Within DFT (r2SCAN), tetragonal V5MoAl2 (P-4m2) is found to have a plasma frequency of 2.83 eV, a rms Fermi velocity of 2.24 ×10⁵ m/s, a resistivity times mean free path of 14.5 ×10⁻¹⁶ Ω m², a lowest plasma frequency of 2.60 eV, a highest plasma frequency of 2.95 eV and a resistivity times mean free path along best axis of 13.8 ×10⁻¹⁶ Ω m².
tetragonal RhCuSi (P4/nmm) was studied in DFT (r2SCAN), where its plasma frequency equals 4.05 eV, its rms Fermi velocity equals 7.92 ×10⁵ m/s, its resistivity times mean free path equals 25.0 ×10⁻¹⁶ Ω m², its lowest plasma frequency equals 3.43 eV, its highest plasma frequency equals 4.33 eV and its resistivity times mean free path along best axis equals 22.5 ×10⁻¹⁶ Ω m².
Within DFT (r2SCAN), orthorhombic YCu10Zn2 (Fmmm) is found to have a plasma frequency of 5.34 eV, a rms Fermi velocity of 6.50 ×10⁵ m/s, a resistivity times mean free path of 12.0 ×10⁻¹⁶ Ω m², a lowest plasma frequency of 4.51 eV, a highest plasma frequency of 5.88 eV and a resistivity times mean free path along best axis of 10.2 ×10⁻¹⁶ Ω m².
orthorhombic V6GaAl (Amm2) was studied in DFT (r2SCAN), where its plasma frequency equals 1.94 eV, its rms Fermi velocity equals 2.09 ×10⁵ m/s, its resistivity times mean free path equals 28.7 ×10⁻¹⁶ Ω m², its lowest plasma frequency equals 1.84 eV, its highest plasma frequency equals 2.08 eV and its resistivity times mean free path along best axis equals 24.8 ×10⁻¹⁶ Ω m².
Within DFT (r2SCAN), orthorhombic YAg5Zn7 (Imm2) is found to have a plasma frequency of 4.46 eV, a rms Fermi velocity of 5.72 ×10⁵ m/s, a resistivity times mean free path of 15.4 ×10⁻¹⁶ Ω m², a lowest plasma frequency of 4.23 eV, a highest plasma frequency of 4.85 eV and a resistivity times mean free path along best axis of 13.7 ×10⁻¹⁶ Ω m².
rhombohedral Mg2Zr2Ir3 (R-3m) was studied in DFT (r2SCAN), where its plasma frequency equals 4.01 eV, its rms Fermi velocity equals 4.86 ×10⁵ m/s, its resistivity times mean free path equals 15.6 ×10⁻¹⁶ Ω m², its lowest plasma frequency equals 3.42 eV, its highest plasma frequency equals 4.28 eV and its resistivity times mean free path along best axis equals 13.8 ×10⁻¹⁶ Ω m².
cubic ZrMoMn4 (F-43m) was studied in DFT (r2SCAN), where its plasma frequency equals 1.67 eV, its rms Fermi velocity equals 1.64 ×10⁵ m/s and its resistivity times mean free path equals 31.8 ×10⁻¹⁶ Ω m².
Within DFT (r2SCAN), V5Ru6Pd (Immm) is found to have a plasma frequency of 2.90 eV, a rms Fermi velocity of 2.51 ×10⁵ m/s, a resistivity times mean free path of 16.8 ×10⁻¹⁶ Ω m², a lowest plasma frequency of 2.61 eV, a highest plasma frequency of 3.28 eV and a resistivity times mean free path along best axis of 13.6 ×10⁻¹⁶ Ω m².
hexagonal Hf3Zr3GeSb2 (P-62m) was studied in DFT (r2SCAN), where its plasma frequency equals 1.78 eV, its rms Fermi velocity equals 3.23 ×10⁵ m/s, its resistivity times mean free path equals 52.4 ×10⁻¹⁶ Ω m², its lowest plasma frequency equals 1.76 eV, its highest plasma frequency equals 1.81 eV and its resistivity times mean free path along best axis equals 52.1 ×10⁻¹⁶ Ω m².
orthorhombic YMgGa3 (Cmcm) was studied in DFT (r2SCAN), where its plasma frequency equals 4.35 eV, its rms Fermi velocity equals 6.35 ×10⁵ m/s, its resistivity times mean free path equals 17.8 ×10⁻¹⁶ Ω m², its lowest plasma frequency equals 3.17 eV, its highest plasma frequency equals 4.84 eV and its resistivity times mean free path along best axis equals 14.9 ×10⁻¹⁶ Ω m².
Within DFT (r2SCAN), Ca5Mg2Ga2 (Cmce) is found to have a plasma frequency of 2.83 eV, a rms Fermi velocity of 3.54 ×10⁵ m/s, a resistivity times mean free path of 23.8 ×10⁻¹⁶ Ω m², a lowest plasma frequency of 2.60 eV, a highest plasma frequency of 2.96 eV and a resistivity times mean free path along best axis of 21.8 ×10⁻¹⁶ Ω m².
Within DFT (r2SCAN), cubic Nb3Zn (Pm-3m) is found to have a plasma frequency of 6.32 eV, a rms Fermi velocity of 4.41 ×10⁵ m/s and a resistivity times mean free path of 6.10 ×10⁻¹⁶ Ω m².